Computed values

Task: estimate the DFT (LDA) result for Sb in Pm-3m (remark: doubtful).
Answer: density of states within about 0.2 eV of the Fermi level 0.487 states/eV per atom